DFT results

Within r2SCAN-D4//ωB97X-D3(BJ), F atom elimination from C5F12 upon gas-phase electron capture to leave the CF3CF2CF2CF2CF2⁻ anion (parent molecule: perfluoropentane) (remark: not checked against measurements) is found to have a thermochemical onset at 0 K of 3.25 eV.